Calculated properties

Q: What does r2SCAN give for HfTi<sub>12</sub>Sn<sub>3</sub> in Pmmm, No. 47?
A: The electric field gradient V<sub>zz</sub> at Hf is -11.4 ×10²¹ V/m², the EFG asymmetry (Hf) is 0.10, the Hf quadrupolar coupling magnitude is 930 MHz and the highest zero-field quadrupole resonance frequency of the Hf nuclei is 199 MHz.

Q: What does r²SCAN+rVV10 give for TcC<sub>5</sub>O<sub>5</sub>Br in Pnma, No. 62?
A: The electric field gradient V<sub>zz</sub> at Tc is 7.91 ×10²¹ V/m², the EFG asymmetry (Tc) is 0.04, the Tc quadrupolar coupling magnitude is 24.7 MHz, the highest zero-field quadrupole resonance frequency of the Tc nuclei is 4.11 MHz, the electric field gradient V<sub>zz</sub> at Br is 38.9 ×10²¹ V/m² and the EFG asymmetry (Br) is 0.10.

Task: estimate the r2SCAN result for TlSnF7 in P21/c.
Answer: electric field gradient V<sub>zz</sub> at Tl -7.55 ×10²¹ V/m², EFG asymmetry (Tl) 0.32, electric field gradient V<sub>zz</sub> at Sn -1.48 ×10²¹ V/m² and EFG asymmetry (Sn) 0.11

Task: estimate the r²SCAN+U result for YCrF<sub>5</sub> in P2<sub>1</sub>/c, No. 14.
Answer: electric field gradient V<sub>zz</sub> at Y -1.91 ×10²¹ V/m², EFG asymmetry (Y) 0.65, electric field gradient V<sub>zz</sub> at Cr 0.74 ×10²¹ V/m², EFG asymmetry (Cr) 0.92, Cr quadrupolar coupling magnitude 2.67 MHz and highest zero-field quadrupole resonance frequency of the Cr nuclei 1.51 MHz

Task: estimate the r2SCAN result for Y<sub>2</sub>AgZn<sub>7</sub> in P-4m2, No. 115.
Answer: electric field gradient V<sub>zz</sub> at Y 3.52 ×10²¹ V/m², EFG asymmetry (Y) 0.10, electric field gradient V<sub>zz</sub> at Ag -5.25 ×10²¹ V/m² and EFG asymmetry (Ag) 0.00

Q: What does r²SCAN+U give for Cr<sub>2</sub>ReO<sub>6</sub> in P4<sub>2</sub>/mnm, No. 136?
A: The electric field gradient V<sub>zz</sub> at Cr is 1.77 ×10²¹ V/m², the EFG asymmetry (Cr) is 0.64, the Cr quadrupolar coupling magnitude is 6.41 MHz, the highest zero-field quadrupole resonance frequency of the Cr nuclei is 3.42 MHz, the electric field gradient V<sub>zz</sub> at Re is -19.5 ×10²¹ V/m² and the EFG asymmetry (Re) is 0.55.

Q: What does r2SCAN give for Rb<sub>2</sub>LiLuF<sub>6</sub> in Fm-3m, No. 225?
A: The electric field gradient V<sub>zz</sub> at Rb is 0.00 ×10²¹ V/m², the electric field gradient V<sub>zz</sub> at Li is 0.00 ×10²¹ V/m², the electric field gradient V<sub>zz</sub> at Lu is 0.00 ×10²¹ V/m², the electric field gradient V<sub>zz</sub> at F is 2.11 ×10²¹ V/m² and the EFG asymmetry (F) is 0.00.

Q: What does r2SCAN give for ScPt<sub>5</sub>Ge in P4/mmm, No. 123?
A: The electric field gradient V<sub>zz</sub> at Sc is -0.59 ×10²¹ V/m², the EFG asymmetry (Sc) is 0.00, the Sc quadrupolar coupling magnitude is 3.16 MHz, the highest zero-field quadrupole resonance frequency of the Sc nuclei is 0.678 MHz, the electric field gradient V<sub>zz</sub> at Ge is 2.14 ×10²¹ V/m² and the EFG asymmetry (Ge) is 0.00.

Task: estimate the r²SCAN+rVV10 result for Cs<sub>2</sub>PaSeI<sub>5</sub> in I4mm, No. 107.
Answer: electric field gradient V<sub>zz</sub> at Se -12.2 ×10²¹ V/m² and EFG asymmetry (Se) 0.00

Q: What does r2SCAN give for Ag<sub>4</sub>Cl<sub>3</sub>F<sub>2</sub> in C2/c, No. 15?
A: The electric field gradient V<sub>zz</sub> at F is 9.63 ×10²¹ V/m² and the EFG asymmetry (F) is 0.23.

Q: What does r²SCAN+U+rVV10 give for Rb<sub>2</sub>MnGeBr<sub>6</sub> in Fm-3m, No. 225?
A: The electric field gradient V<sub>zz</sub> at Br is 24.8 ×10²¹ V/m², the EFG asymmetry (Br) is 0.00, the Br quadrupolar coupling magnitude is 185 MHz and the highest zero-field quadrupole resonance frequency of the Br nuclei is 92.7 MHz.

Task: estimate the r²SCAN+rVV10 result for CsRbK<sub>2</sub>I<sub>4</sub> in P2/m, No. 10.
Answer: electric field gradient V<sub>zz</sub> at Cs -1.95 ×10²¹ V/m², EFG asymmetry (Cs) 0.59, Cs quadrupolar coupling magnitude 0.162 MHz, highest zero-field quadrupole resonance frequency of the Cs nuclei 0.033 MHz, electric field gradient V<sub>zz</sub> at Rb -1.09 ×10²¹ V/m² and EFG asymmetry (Rb) 0.42

Task: estimate the r2SCAN result for RhSbS in Pca2<sub>1</sub>, No. 29.
Answer: electric field gradient V<sub>zz</sub> at S 4.61 ×10²¹ V/m², EFG asymmetry (S) 0.24, S quadrupolar coupling magnitude 7.73 MHz and highest zero-field quadrupole resonance frequency of the S nuclei 3.90 MHz

Task: estimate the r2SCAN result for BiCrS<sub>2</sub> in P2/c, No. 13.
Answer: electric field gradient V<sub>zz</sub> at Bi 74.3 ×10²¹ V/m², EFG asymmetry (Bi) 0.01, Bi quadrupolar coupling magnitude 758 MHz, highest zero-field quadrupole resonance frequency of the Bi nuclei 126 MHz, electric field gradient V<sub>zz</sub> at Cr 1.13 ×10²¹ V/m² and EFG asymmetry (Cr) 0.10

Q: What does r2SCAN give for LiNbSeS in P-3m1?
A: The electric field gradient V<sub>zz</sub> at S is -2.64 ×10²¹ V/m², the EFG asymmetry (S) is 0.00, the S quadrupolar coupling magnitude is 4.42 MHz and the highest zero-field quadrupole resonance frequency of the S nuclei is 2.21 MHz.

Task: estimate the r²SCAN+rVV10 result for Sr<sub>2</sub>GaBiAs in P2<sub>1</sub>/m, No. 11.
Answer: electric field gradient V<sub>zz</sub> at Ga -5.76 ×10²¹ V/m², EFG asymmetry (Ga) 0.04, Ga quadrupolar coupling magnitude 23.8 MHz, highest zero-field quadrupole resonance frequency of the Ga nuclei 11.9 MHz, electric field gradient V<sub>zz</sub> at Bi -38.2 ×10²¹ V/m² and EFG asymmetry (Bi) 0.79

Q: What does r2SCAN give for beta-Zn<sub>2</sub>P<sub>2</sub>O<sub>7</sub> in C2/m, No. 12?
A: The electric field gradient V<sub>zz</sub> at Zn is 7.12 ×10²¹ V/m², the EFG asymmetry (Zn) is 0.04, the Zn quadrupolar coupling magnitude is 21.0 MHz, the highest zero-field quadrupole resonance frequency of the Zn nuclei is 6.30 MHz, the electric field gradient V<sub>zz</sub> at P is 6.55 ×10²¹ V/m² and the EFG asymmetry (P) is 0.01.

Task: estimate the r2SCAN result for FeRh2Pd in R-3m.
Answer: electric field gradient V<sub>zz</sub> at Fe -2.91 ×10²¹ V/m², EFG asymmetry (Fe) 0.00, electric field gradient V<sub>zz</sub> at Rh -3.66 ×10²¹ V/m², EFG asymmetry (Rh) 0.00, electric field gradient V<sub>zz</sub> at Pd 1.08 ×10²¹ V/m² and EFG asymmetry (Pd) 0.00

Q: What does r2SCAN give for Sc<sub>5</sub>MgAg<sub>3</sub> in P6<sub>3</sub>/mcm, No. 193?
A: The electric field gradient V<sub>zz</sub> at Mg is -0.62 ×10²¹ V/m², the EFG asymmetry (Mg) is 0.00, the Mg quadrupolar coupling magnitude is 2.98 MHz, the highest zero-field quadrupole resonance frequency of the Mg nuclei is 0.893 MHz, the electric field gradient V<sub>zz</sub> at Ag is 6.27 ×10²¹ V/m² and the EFG asymmetry (Ag) is 0.94.

Task: estimate the r2SCAN result for CeEuOS2 in P4/nmm.
Answer: electric field gradient V<sub>zz</sub> at Eu 8.93 ×10²¹ V/m², EFG asymmetry (Eu) 0.00, Eu quadrupolar coupling magnitude 195 MHz, highest zero-field quadrupole resonance frequency of the Eu nuclei 58.5 MHz, electric field gradient V<sub>zz</sub> at O 0.21 ×10²¹ V/m² and EFG asymmetry (O) 0.00

Q: What does r2SCAN give for LaNiZnSn<sub>2</sub> in P4/nmm, No. 129?
A: The electric field gradient V<sub>zz</sub> at La is 6.14 ×10²¹ V/m², the EFG asymmetry (La) is 0.00, the La quadrupolar coupling magnitude is 30.6 MHz, the highest zero-field quadrupole resonance frequency of the La nuclei is 6.56 MHz, the electric field gradient V<sub>zz</sub> at Ni is -1.32 ×10²¹ V/m² and the EFG asymmetry (Ni) is 0.00.

Task: estimate the r²SCAN+U result for LaMn<sub>4</sub>O(BO<sub>3</sub>)<sub>3</sub> in Cm, No. 8.
Answer: electric field gradient V<sub>zz</sub> at La 17.8 ×10²¹ V/m², EFG asymmetry (La) 0.70, La quadrupolar coupling magnitude 88.7 MHz and highest zero-field quadrupole resonance frequency of the La nuclei 18.0 MHz

Task: estimate the r2SCAN result for LaRhAl5 in P4/mmm.
Answer: electric field gradient V<sub>zz</sub> at Rh -2.20 ×10²¹ V/m² and EFG asymmetry (Rh) 0.00

Task: estimate the r²SCAN+rVV10 result for K2CuHCl6 in P21/c.
Answer: electric field gradient V<sub>zz</sub> at K 1.10 ×10²¹ V/m², EFG asymmetry (K) 0.44, K quadrupolar coupling magnitude 1.61 MHz, highest zero-field quadrupole resonance frequency of the K nuclei 0.831 MHz, electric field gradient V<sub>zz</sub> at Cu -11.6 ×10²¹ V/m² and EFG asymmetry (Cu) 0.05